crystal; symmetry; case; functional; remark; result
BeHfSe2; P63mc; temperature: 300, mass of: Be, mass: 29.0; Boltzmann equation in r²SCAN+rVV10, with Be's mass set to 29; -; "average lattice thermal conductivity at 300 K (BTE, r2SCAN) with the atomic mass of one element changed 16.79 W/(m·K); phonon thermal conductivity κ_ph in the highest-κ direction at 300 K, from the Boltzmann equation with r2SCAN and a modified mass for one element 19.34 W/(m·K); minimum over directions of the lattice thermal conductivity κ_l at 300 K from r2SCAN Boltzmann transport with mass substitution on one element 11.70 W/(m·K); lattice thermal conductivity anisotropy κ_max/κ_min at 300 K with one element's mass changed (BTE, r2SCAN) 1.65; direction-averaged κ_L at 300 K without isotope scattering (r2SCAN phonon BTE, modified atomic mass for one element) 17.38 W/(m·K); mean fractional linewidth ⟨Γ/ω⟩ at T = 300 K from the phonon BTE (r2SCAN, one element assigned a different mass) 0.57 %"
Al2Si2O7; C2/c; temperature: 300, mass of: Al, mass: 45.0; Boltzmann equation in r²SCAN, with Al's mass set to 45; -; "average lattice thermal conductivity at 300 K (BTE, r2SCAN) with the atomic mass of one element changed 19.76 W/(m·K); phonon thermal conductivity κ_ph in the highest-κ direction at 300 K, from the Boltzmann equation with r2SCAN and a modified mass for one element 21.46 W/(m·K); minimum over directions of the lattice thermal conductivity κ_l at 300 K from r2SCAN Boltzmann transport with mass substitution on one element 18.67 W/(m·K); lattice thermal conductivity anisotropy κ_max/κ_min at 300 K with one element's mass changed (BTE, r2SCAN) 1.15; direction-averaged κ_L at 300 K without isotope scattering (r2SCAN phonon BTE, modified atomic mass for one element) 19.80 W/(m·K); mean fractional linewidth ⟨Γ/ω⟩ at T = 300 K from the phonon BTE (r2SCAN, one element assigned a different mass) 0.83 %"
CoBO3; #167; temperature: 300, mass of: Co, mass: 27.0; Boltzmann equation in r²SCAN, with Co's mass set to 27; -; "average lattice thermal conductivity at 300 K (BTE, r2SCAN) with the atomic mass of one element changed 79.64 W/(m·K); phonon thermal conductivity κ_ph in the highest-κ direction at 300 K, from the Boltzmann equation with r2SCAN and a modified mass for one element 80.19 W/(m·K); minimum over directions of the lattice thermal conductivity κ_l at 300 K from r2SCAN Boltzmann transport with mass substitution on one element 78.55 W/(m·K); lattice thermal conductivity anisotropy κ_max/κ_min at 300 K with one element's mass changed (BTE, r2SCAN) 1.02; direction-averaged κ_L at 300 K without isotope scattering (r2SCAN phonon BTE, modified atomic mass for one element) 81.38 W/(m·K); mean fractional linewidth ⟨Γ/ω⟩ at T = 300 K from the phonon BTE (r2SCAN, one element assigned a different mass) 0.30 %"
aluminum arsenate; #65; temperature: 300, grain: 20, mass of: As, mass: 27.0; Boltzmann equation in r²SCAN, with As's mass set to 27; -; "average lattice thermal conductivity at 300 K (BTE, r2SCAN) with the atomic mass of one element changed 60.96 W/(m·K); phonon thermal conductivity κ_ph in the highest-κ direction at 300 K, from the Boltzmann equation with r2SCAN and a modified mass for one element 84.92 W/(m·K); minimum over directions of the lattice thermal conductivity κ_l at 300 K from r2SCAN Boltzmann transport with mass substitution on one element 32.31 W/(m·K); lattice thermal conductivity anisotropy κ_max/κ_min at 300 K with one element's mass changed (BTE, r2SCAN) 2.63; direction-averaged κ_L at 300 K without isotope scattering (r2SCAN phonon BTE, modified atomic mass for one element) 61.17 W/(m·K); mean fractional linewidth ⟨Γ/ω⟩ at T = 300 K from the phonon BTE (r2SCAN, one element assigned a different mass) 0.68 %"
LaAl3O6; #12; temperature: 300, mass of: Al, mass: 58.9; Boltzmann equation in r²SCAN, with Al's mass set to 58.9; -; "average lattice thermal conductivity at 300 K (BTE, r2SCAN) with the atomic mass of one element changed 12.78 W/(m·K); phonon thermal conductivity κ_ph in the highest-κ direction at 300 K, from the Boltzmann equation with r2SCAN and a modified mass for one element 14.43 W/(m·K); minimum over directions of the lattice thermal conductivity κ_l at 300 K from r2SCAN Boltzmann transport with mass substitution on one element 11.14 W/(m·K); lattice thermal conductivity anisotropy κ_max/κ_min at 300 K with one element's mass changed (BTE, r2SCAN) 1.30; direction-averaged κ_L at 300 K without isotope scattering (r2SCAN phonon BTE, modified atomic mass for one element) 12.79 W/(m·K); mean fractional linewidth ⟨Γ/ω⟩ at T = 300 K from the phonon BTE (r2SCAN, one element assigned a different mass) 1.40 %"
Rb5AlO4; #14; temperature: 300, mass of: Rb, mass: 204.4; Boltzmann equation in r²SCAN, with Rb's mass set to 204.4; -; "average lattice thermal conductivity at 300 K (BTE, r2SCAN) with the atomic mass of one element changed 0.44 W/(m·K); phonon thermal conductivity κ_ph in the highest-κ direction at 300 K, from the Boltzmann equation with r2SCAN and a modified mass for one element 0.46 W/(m·K); minimum over directions of the lattice thermal conductivity κ_l at 300 K from r2SCAN Boltzmann transport with mass substitution on one element 0.41 W/(m·K); lattice thermal conductivity anisotropy κ_max/κ_min at 300 K with one element's mass changed (BTE, r2SCAN) 1.10; direction-averaged κ_L at 300 K without isotope scattering (r2SCAN phonon BTE, modified atomic mass for one element) 0.44 W/(m·K); mean fractional linewidth ⟨Γ/ω⟩ at T = 300 K from the phonon BTE (r2SCAN, one element assigned a different mass) 4.58 %"
PdPtS2; #47; temperature: 300, mass of: S, mass: 79.0; Boltzmann equation in r²SCAN, with S's mass set to 79; -; "average lattice thermal conductivity at 300 K (BTE, r2SCAN) with the atomic mass of one element changed 37.19 W/(m·K); phonon thermal conductivity κ_ph in the highest-κ direction at 300 K, from the Boltzmann equation with r2SCAN and a modified mass for one element 50.05 W/(m·K); minimum over directions of the lattice thermal conductivity κ_l at 300 K from r2SCAN Boltzmann transport with mass substitution on one element 28.88 W/(m·K); lattice thermal conductivity anisotropy κ_max/κ_min at 300 K with one element's mass changed (BTE, r2SCAN) 1.73; direction-averaged κ_L at 300 K without isotope scattering (r2SCAN phonon BTE, modified atomic mass for one element) 38.27 W/(m·K); mean fractional linewidth ⟨Γ/ω⟩ at T = 300 K from the phonon BTE (r2SCAN, one element assigned a different mass) 0.40 %"
ordered Hg0.5Zn0.5Se; #33; temperature: 300, mass of: Hg, mass: 65.4; Boltzmann equation in r²SCAN, with Hg's mass set to 65.4; -; "average lattice thermal conductivity at 300 K (BTE, r2SCAN) with the atomic mass of one element changed 1.66 W/(m·K); phonon thermal conductivity κ_ph in the highest-κ direction at 300 K, from the Boltzmann equation with r2SCAN and a modified mass for one element 1.73 W/(m·K); minimum over directions of the lattice thermal conductivity κ_l at 300 K from r2SCAN Boltzmann transport with mass substitution on one element 1.53 W/(m·K); lattice thermal conductivity anisotropy κ_max/κ_min at 300 K with one element's mass changed (BTE, r2SCAN) 1.13; direction-averaged κ_L at 300 K without isotope scattering (r2SCAN phonon BTE, modified atomic mass for one element) 1.67 W/(m·K); mean fractional linewidth ⟨Γ/ω⟩ at T = 300 K from the phonon BTE (r2SCAN, one element assigned a different mass) 4.40 %"
zincblende magnesium selenide; -; temperature: 300, mass of: Mg, mass: 79.0; Boltzmann equation in r²SCAN, with Mg's mass set to 79; -; "average lattice thermal conductivity at 300 K (BTE, r2SCAN) with the atomic mass of one element changed 16.58 W/(m·K); phonon thermal conductivity κ_ph in the highest-κ direction at 300 K, from the Boltzmann equation with r2SCAN and a modified mass for one element 16.58 W/(m·K); minimum over directions of the lattice thermal conductivity κ_l at 300 K from r2SCAN Boltzmann transport with mass substitution on one element 16.58 W/(m·K); lattice thermal conductivity anisotropy κ_max/κ_min at 300 K with one element's mass changed (BTE, r2SCAN) 1.00; direction-averaged κ_L at 300 K without isotope scattering (r2SCAN phonon BTE, modified atomic mass for one element) 17.76 W/(m·K); mean fractional linewidth ⟨Γ/ω⟩ at T = 300 K from the phonon BTE (r2SCAN, one element assigned a different mass) 0.90 %"
ordered InAs0.5P0.5; #115; temperature: 300, mass of: P, mass: 14.0; Boltzmann equation in r²SCAN+rVV10, with P's mass set to 14; -; "average lattice thermal conductivity at 300 K (BTE, r2SCAN) with the atomic mass of one element changed 32.14 W/(m·K); phonon thermal conductivity κ_ph in the highest-κ direction at 300 K, from the Boltzmann equation with r2SCAN and a modified mass for one element 33.09 W/(m·K); minimum over directions of the lattice thermal conductivity κ_l at 300 K from r2SCAN Boltzmann transport with mass substitution on one element 30.24 W/(m·K); lattice thermal conductivity anisotropy κ_max/κ_min at 300 K with one element's mass changed (BTE, r2SCAN) 1.09; direction-averaged κ_L at 300 K without isotope scattering (r2SCAN phonon BTE, modified atomic mass for one element) 32.23 W/(m·K); mean fractional linewidth ⟨Γ/ω⟩ at T = 300 K from the phonon BTE (r2SCAN, one element assigned a different mass) 0.80 %"
Ag2PbO2; C2/c; temperature: 300, mass of: Ag, mass: 300.0; Boltzmann equation in r²SCAN, with Ag's mass set to 300; -; "average lattice thermal conductivity at 300 K (BTE, r2SCAN) with the atomic mass of one element changed 1.80 W/(m·K); phonon thermal conductivity κ_ph in the highest-κ direction at 300 K, from the Boltzmann equation with r2SCAN and a modified mass for one element 2.40 W/(m·K); minimum over directions of the lattice thermal conductivity κ_l at 300 K from r2SCAN Boltzmann transport with mass substitution on one element 1.14 W/(m·K); lattice thermal conductivity anisotropy κ_max/κ_min at 300 K with one element's mass changed (BTE, r2SCAN) 2.10; direction-averaged κ_L at 300 K without isotope scattering (r2SCAN phonon BTE, modified atomic mass for one element) 1.80 W/(m·K); mean fractional linewidth ⟨Γ/ω⟩ at T = 300 K from the phonon BTE (r2SCAN, one element assigned a different mass) 2.48 %"
HgZn2Sb3; #14; temperature: 300, mass of: Hg, mass: 112.4; Boltzmann equation in r²SCAN, with Hg's mass set to 112.4; -; "average lattice thermal conductivity at 300 K (BTE, r2SCAN) with the atomic mass of one element changed 1.04 W/(m·K); phonon thermal conductivity κ_ph in the highest-κ direction at 300 K, from the Boltzmann equation with r2SCAN and a modified mass for one element 1.30 W/(m·K); minimum over directions of the lattice thermal conductivity κ_l at 300 K from r2SCAN Boltzmann transport with mass substitution on one element 0.72 W/(m·K); lattice thermal conductivity anisotropy κ_max/κ_min at 300 K with one element's mass changed (BTE, r2SCAN) 1.80; direction-averaged κ_L at 300 K without isotope scattering (r2SCAN phonon BTE, modified atomic mass for one element) 1.04 W/(m·K); mean fractional linewidth ⟨Γ/ω⟩ at T = 300 K from the phonon BTE (r2SCAN, one element assigned a different mass) 5.95 %"
Be2GeSiN4; Pmn21; temperature: 300, grain: 20, mass of: Si, mass: 72.6; Boltzmann equation in r²SCAN, with Si's mass set to 72.6; -; "average lattice thermal conductivity at 300 K (BTE, r2SCAN) with the atomic mass of one element changed 89.83 W/(m·K); phonon thermal conductivity κ_ph in the highest-κ direction at 300 K, from the Boltzmann equation with r2SCAN and a modified mass for one element 122.13 W/(m·K); minimum over directions of the lattice thermal conductivity κ_l at 300 K from r2SCAN Boltzmann transport with mass substitution on one element 69.21 W/(m·K); lattice thermal conductivity anisotropy κ_max/κ_min at 300 K with one element's mass changed (BTE, r2SCAN) 1.76; direction-averaged κ_L at 300 K without isotope scattering (r2SCAN phonon BTE, modified atomic mass for one element) 106.73 W/(m·K); mean fractional linewidth ⟨Γ/ω⟩ at T = 300 K from the phonon BTE (r2SCAN, one element assigned a different mass) 0.23 %"
AcCdPO; #129; temperature: 300, mass of: Ac, mass: 138.9; Boltzmann equation in r²SCAN, with Ac's mass set to 138.9; -; "average lattice thermal conductivity at 300 K (BTE, r2SCAN) with the atomic mass of one element changed 6.74 W/(m·K); phonon thermal conductivity κ_ph in the highest-κ direction at 300 K, from the Boltzmann equation with r2SCAN and a modified mass for one element 8.43 W/(m·K); minimum over directions of the lattice thermal conductivity κ_l at 300 K from r2SCAN Boltzmann transport with mass substitution on one element 3.36 W/(m·K); lattice thermal conductivity anisotropy κ_max/κ_min at 300 K with one element's mass changed (BTE, r2SCAN) 2.51; direction-averaged κ_L at 300 K without isotope scattering (r2SCAN phonon BTE, modified atomic mass for one element) 6.83 W/(m·K); mean fractional linewidth ⟨Γ/ω⟩ at T = 300 K from the phonon BTE (r2SCAN, one element assigned a different mass) 1.76 %"
TiSn3O8; #65; temperature: 300, mass of: Ti, mass: 118.7; Boltzmann equation in r²SCAN, with Ti's mass set to 118.7; -; "average lattice thermal conductivity at 300 K (BTE, r2SCAN) with the atomic mass of one element changed 22.62 W/(m·K); phonon thermal conductivity κ_ph in the highest-κ direction at 300 K, from the Boltzmann equation with r2SCAN and a modified mass for one element 27.30 W/(m·K); minimum over directions of the lattice thermal conductivity κ_l at 300 K from r2SCAN Boltzmann transport with mass substitution on one element 20.13 W/(m·K); lattice thermal conductivity anisotropy κ_max/κ_min at 300 K with one element's mass changed (BTE, r2SCAN) 1.36; direction-averaged κ_L at 300 K without isotope scattering (r2SCAN phonon BTE, modified atomic mass for one element) 23.28 W/(m·K); mean fractional linewidth ⟨Γ/ω⟩ at T = 300 K from the phonon BTE (r2SCAN, one element assigned a different mass) 1.20 %"
zincblende magnesium sulfide; -; temperature: 300, mass of: S, mass: 79.0; Boltzmann equation in r²SCAN+rVV10, with S's mass set to 79; -; "average lattice thermal conductivity at 300 K (BTE, r2SCAN) with the atomic mass of one element changed 36.17 W/(m·K); phonon thermal conductivity κ_ph in the highest-κ direction at 300 K, from the Boltzmann equation with r2SCAN and a modified mass for one element 36.17 W/(m·K); minimum over directions of the lattice thermal conductivity κ_l at 300 K from r2SCAN Boltzmann transport with mass substitution on one element 36.17 W/(m·K); lattice thermal conductivity anisotropy κ_max/κ_min at 300 K with one element's mass changed (BTE, r2SCAN) 1.00; direction-averaged κ_L at 300 K without isotope scattering (r2SCAN phonon BTE, modified atomic mass for one element) 38.33 W/(m·K); mean fractional linewidth ⟨Γ/ω⟩ at T = 300 K from the phonon BTE (r2SCAN, one element assigned a different mass) 0.68 %"
ZnGa2SiN4; #121; temperature: 300, grain: 20, mass of: Si, mass: 72.6; Boltzmann equation in r²SCAN, with Si's mass set to 72.6; -; "average lattice thermal conductivity at 300 K (BTE, r2SCAN) with the atomic mass of one element changed 82.15 W/(m·K); phonon thermal conductivity κ_ph in the highest-κ direction at 300 K, from the Boltzmann equation with r2SCAN and a modified mass for one element 87.46 W/(m·K); minimum over directions of the lattice thermal conductivity κ_l at 300 K from r2SCAN Boltzmann transport with mass substitution on one element 79.50 W/(m·K); lattice thermal conductivity anisotropy κ_max/κ_min at 300 K with one element's mass changed (BTE, r2SCAN) 1.10; direction-averaged κ_L at 300 K without isotope scattering (r2SCAN phonon BTE, modified atomic mass for one element) 88.29 W/(m·K); mean fractional linewidth ⟨Γ/ω⟩ at T = 300 K from the phonon BTE (r2SCAN, one element assigned a different mass) 0.52 %"
Sn3Ge4Si; C2; temperature: 300, mass of: Si, mass: 118.7; Boltzmann equation in r²SCAN+rVV10, with Si's mass set to 118.7; -; "average lattice thermal conductivity at 300 K (BTE, r2SCAN) with the atomic mass of one element changed 25.16 W/(m·K); phonon thermal conductivity κ_ph in the highest-κ direction at 300 K, from the Boltzmann equation with r2SCAN and a modified mass for one element 25.94 W/(m·K); minimum over directions of the lattice thermal conductivity κ_l at 300 K from r2SCAN Boltzmann transport with mass substitution on one element 24.60 W/(m·K); lattice thermal conductivity anisotropy κ_max/κ_min at 300 K with one element's mass changed (BTE, r2SCAN) 1.05; direction-averaged κ_L at 300 K without isotope scattering (r2SCAN phonon BTE, modified atomic mass for one element) 26.62 W/(m·K); mean fractional linewidth ⟨Γ/ω⟩ at T = 300 K from the phonon BTE (r2SCAN, one element assigned a different mass) 0.47 %"
Al2Rh4O9; #150; temperature: 300, mass of: Al, mass: 102.9; Boltzmann equation in r²SCAN, with Al's mass set to 102.9; -; "average lattice thermal conductivity at 300 K (BTE, r2SCAN) with the atomic mass of one element changed 17.04 W/(m·K); phonon thermal conductivity κ_ph in the highest-κ direction at 300 K, from the Boltzmann equation with r2SCAN and a modified mass for one element 18.36 W/(m·K); minimum over directions of the lattice thermal conductivity κ_l at 300 K from r2SCAN Boltzmann transport with mass substitution on one element 16.39 W/(m·K); lattice thermal conductivity anisotropy κ_max/κ_min at 300 K with one element's mass changed (BTE, r2SCAN) 1.12; direction-averaged κ_L at 300 K without isotope scattering (r2SCAN phonon BTE, modified atomic mass for one element) 17.09 W/(m·K); mean fractional linewidth ⟨Γ/ω⟩ at T = 300 K from the phonon BTE (r2SCAN, one element assigned a different mass) 1.00 %"
chalcopyrite beryllium silicon nitride; -; temperature: 300, mass of: Be, mass: 28.1; Boltzmann equation in r²SCAN, with Be's mass set to 28.1; -; "average lattice thermal conductivity at 300 K (BTE, r2SCAN) with the atomic mass of one element changed 99.81 W/(m·K); phonon thermal conductivity κ_ph in the highest-κ direction at 300 K, from the Boltzmann equation with r2SCAN and a modified mass for one element 111.63 W/(m·K); minimum over directions of the lattice thermal conductivity κ_l at 300 K from r2SCAN Boltzmann transport with mass substitution on one element 93.89 W/(m·K); lattice thermal conductivity anisotropy κ_max/κ_min at 300 K with one element's mass changed (BTE, r2SCAN) 1.19; direction-averaged κ_L at 300 K without isotope scattering (r2SCAN phonon BTE, modified atomic mass for one element) 100.64 W/(m·K); mean fractional linewidth ⟨Γ/ω⟩ at T = 300 K from the phonon BTE (r2SCAN, one element assigned a different mass) 0.38 %"
Co2Al4O9; P-3c1; temperature: 300, mass of: Co, mass: 69.7; Boltzmann equation in r²SCAN, with Co's mass set to 69.7; -; "average lattice thermal conductivity at 300 K (BTE, r2SCAN) with the atomic mass of one element changed 32.08 W/(m·K); phonon thermal conductivity κ_ph in the highest-κ direction at 300 K, from the Boltzmann equation with r2SCAN and a modified mass for one element 32.16 W/(m·K); minimum over directions of the lattice thermal conductivity κ_l at 300 K from r2SCAN Boltzmann transport with mass substitution on one element 31.92 W/(m·K); lattice thermal conductivity anisotropy κ_max/κ_min at 300 K with one element's mass changed (BTE, r2SCAN) 1.01; direction-averaged κ_L at 300 K without isotope scattering (r2SCAN phonon BTE, modified atomic mass for one element) 32.35 W/(m·K); mean fractional linewidth ⟨Γ/ω⟩ at T = 300 K from the phonon BTE (r2SCAN, one element assigned a different mass) 0.50 %"
chalcopyrite BeSiAs2; -; temperature: 300, mass of: Be, mass: 65.4; Boltzmann equation in r²SCAN, with Be's mass set to 65.4; -; "average lattice thermal conductivity at 300 K (BTE, r2SCAN) with the atomic mass of one element changed 44.44 W/(m·K); phonon thermal conductivity κ_ph in the highest-κ direction at 300 K, from the Boltzmann equation with r2SCAN and a modified mass for one element 45.13 W/(m·K); minimum over directions of the lattice thermal conductivity κ_l at 300 K from r2SCAN Boltzmann transport with mass substitution on one element 43.05 W/(m·K); lattice thermal conductivity anisotropy κ_max/κ_min at 300 K with one element's mass changed (BTE, r2SCAN) 1.05; direction-averaged κ_L at 300 K without isotope scattering (r2SCAN phonon BTE, modified atomic mass for one element) 44.60 W/(m·K); mean fractional linewidth ⟨Γ/ω⟩ at T = 300 K from the phonon BTE (r2SCAN, one element assigned a different mass) 0.32 %"
Ga2SiS; #122; temperature: 300, mass of: S, mass: 14.0; Boltzmann equation in r²SCAN, with S's mass set to 14; -; "average lattice thermal conductivity at 300 K (BTE, r2SCAN) with the atomic mass of one element changed 15.02 W/(m·K); phonon thermal conductivity κ_ph in the highest-κ direction at 300 K, from the Boltzmann equation with r2SCAN and a modified mass for one element 15.49 W/(m·K); minimum over directions of the lattice thermal conductivity κ_l at 300 K from r2SCAN Boltzmann transport with mass substitution on one element 14.78 W/(m·K); lattice thermal conductivity anisotropy κ_max/κ_min at 300 K with one element's mass changed (BTE, r2SCAN) 1.05; direction-averaged κ_L at 300 K without isotope scattering (r2SCAN phonon BTE, modified atomic mass for one element) 15.42 W/(m·K); mean fractional linewidth ⟨Γ/ω⟩ at T = 300 K from the phonon BTE (r2SCAN, one element assigned a different mass) 0.76 %"
Cr4Ga; #166; temperature: 300, mass of: Ga, mass: 27.0; Boltzmann equation in r²SCAN, with Ga's mass set to 27; without scattering by spins; "average lattice thermal conductivity at 300 K (BTE, r2SCAN) with the atomic mass of one element changed 35.27 W/(m·K); phonon thermal conductivity κ_ph in the highest-κ direction at 300 K, from the Boltzmann equation with r2SCAN and a modified mass for one element 35.53 W/(m·K); minimum over directions of the lattice thermal conductivity κ_l at 300 K from r2SCAN Boltzmann transport with mass substitution on one element 34.76 W/(m·K); lattice thermal conductivity anisotropy κ_max/κ_min at 300 K with one element's mass changed (BTE, r2SCAN) 1.02; direction-averaged κ_L at 300 K without isotope scattering (r2SCAN phonon BTE, modified atomic mass for one element) 39.31 W/(m·K); BTE-calculated LTC along the a axis at 300 K using r2SCAN with one element assigned a different mass 35.53 W/(m·K)"
CuGaTeS; Cc; temperature: 300, mass of: Te, mass: 79.0; Boltzmann equation in r²SCAN, with Te's mass set to 79; -; "average lattice thermal conductivity at 300 K (BTE, r2SCAN) with the atomic mass of one element changed 7.68 W/(m·K); phonon thermal conductivity κ_ph in the highest-κ direction at 300 K, from the Boltzmann equation with r2SCAN and a modified mass for one element 8.72 W/(m·K); minimum over directions of the lattice thermal conductivity κ_l at 300 K from r2SCAN Boltzmann transport with mass substitution on one element 6.70 W/(m·K); lattice thermal conductivity anisotropy κ_max/κ_min at 300 K with one element's mass changed (BTE, r2SCAN) 1.30; direction-averaged κ_L at 300 K without isotope scattering (r2SCAN phonon BTE, modified atomic mass for one element) 7.73 W/(m·K); mean fractional linewidth ⟨Γ/ω⟩ at T = 300 K from the phonon BTE (r2SCAN, one element assigned a different mass) 2.03 %"
Na2AgSb; Cmcm; temperature: 300, mass of: Ag, mass: 197.0; Boltzmann equation in r²SCAN+rVV10, with Ag's mass set to 197; -; "average lattice thermal conductivity at 300 K (BTE, r2SCAN) with the atomic mass of one element changed 1.26 W/(m·K); phonon thermal conductivity κ_ph in the highest-κ direction at 300 K, from the Boltzmann equation with r2SCAN and a modified mass for one element 1.63 W/(m·K); minimum over directions of the lattice thermal conductivity κ_l at 300 K from r2SCAN Boltzmann transport with mass substitution on one element 1.07 W/(m·K); lattice thermal conductivity anisotropy κ_max/κ_min at 300 K with one element's mass changed (BTE, r2SCAN) 1.53; direction-averaged κ_L at 300 K without isotope scattering (r2SCAN phonon BTE, modified atomic mass for one element) 1.26 W/(m·K); mean fractional linewidth ⟨Γ/ω⟩ at T = 300 K from the phonon BTE (r2SCAN, one element assigned a different mass) 3.61 %"
HfTi2O6; #60; temperature: 300, mass of: Ti, mass: 178.5; Boltzmann equation in r²SCAN, with Ti's mass set to 178.5; -; "average lattice thermal conductivity at 300 K (BTE, r2SCAN) with the atomic mass of one element changed 2.55 W/(m·K); phonon thermal conductivity κ_ph in the highest-κ direction at 300 K, from the Boltzmann equation with r2SCAN and a modified mass for one element 3.11 W/(m·K); minimum over directions of the lattice thermal conductivity κ_l at 300 K from r2SCAN Boltzmann transport with mass substitution on one element 1.89 W/(m·K); lattice thermal conductivity anisotropy κ_max/κ_min at 300 K with one element's mass changed (BTE, r2SCAN) 1.65; direction-averaged κ_L at 300 K without isotope scattering (r2SCAN phonon BTE, modified atomic mass for one element) 2.58 W/(m·K); mean fractional linewidth ⟨Γ/ω⟩ at T = 300 K from the phonon BTE (r2SCAN, one element assigned a different mass) 3.00 %"
Be3CoSe4; #215; temperature: 300, mass of: Co, mass: 65.4; Boltzmann equation in r²SCAN, with Co's mass set to 65.4; without scattering by spins; "average lattice thermal conductivity at 300 K (BTE, r2SCAN) with the atomic mass of one element changed 37.27 W/(m·K); phonon thermal conductivity κ_ph in the highest-κ direction at 300 K, from the Boltzmann equation with r2SCAN and a modified mass for one element 37.27 W/(m·K); minimum over directions of the lattice thermal conductivity κ_l at 300 K from r2SCAN Boltzmann transport with mass substitution on one element 37.27 W/(m·K); lattice thermal conductivity anisotropy κ_max/κ_min at 300 K with one element's mass changed (BTE, r2SCAN) 1.00; direction-averaged κ_L at 300 K without isotope scattering (r2SCAN phonon BTE, modified atomic mass for one element) 43.49 W/(m·K); BTE-calculated LTC along the a axis at 300 K using r2SCAN with one element assigned a different mass 37.27 W/(m·K)"
Na6LaSb3; #166; temperature: 300, mass of: Na, mass: 6.9; Boltzmann equation in r²SCAN, with Na's mass set to 6.9; -; "average lattice thermal conductivity at 300 K (BTE, r2SCAN) with the atomic mass of one element changed 0.97 W/(m·K); phonon thermal conductivity κ_ph in the highest-κ direction at 300 K, from the Boltzmann equation with r2SCAN and a modified mass for one element 1.06 W/(m·K); minimum over directions of the lattice thermal conductivity κ_l at 300 K from r2SCAN Boltzmann transport with mass substitution on one element 0.79 W/(m·K); lattice thermal conductivity anisotropy κ_max/κ_min at 300 K with one element's mass changed (BTE, r2SCAN) 1.33; direction-averaged κ_L at 300 K without isotope scattering (r2SCAN phonon BTE, modified atomic mass for one element) 0.97 W/(m·K); mean fractional linewidth ⟨Γ/ω⟩ at T = 300 K from the phonon BTE (r2SCAN, one element assigned a different mass) 6.50 %"
ZnInPS; #160; temperature: 300, mass of: S, mass: 16.0; Boltzmann equation in r²SCAN+rVV10, with S's mass set to 16; -; "average lattice thermal conductivity at 300 K (BTE, r2SCAN) with the atomic mass of one element changed 17.10 W/(m·K); phonon thermal conductivity κ_ph in the highest-κ direction at 300 K, from the Boltzmann equation with r2SCAN and a modified mass for one element 17.28 W/(m·K); minimum over directions of the lattice thermal conductivity κ_l at 300 K from r2SCAN Boltzmann transport with mass substitution on one element 17.00 W/(m·K); lattice thermal conductivity anisotropy κ_max/κ_min at 300 K with one element's mass changed (BTE, r2SCAN) 1.02; direction-averaged κ_L at 300 K without isotope scattering (r2SCAN phonon BTE, modified atomic mass for one element) 17.51 W/(m·K); mean fractional linewidth ⟨Γ/ω⟩ at T = 300 K from the phonon BTE (r2SCAN, one element assigned a different mass) 1.04 %"